DFT results

In2SeS (space group P-6m2), -1% biaxial strain in the (0001) plane by B3LYP => computed smallest valence-to-conduction band gap at the same k-point 1.801 eV